Calculated properties

Q: What does PET-OMat-S (machine-learned potential) give for Al₃GaAsSb₃ [R3m]?
A: The bulk modulus K is 51 GPa.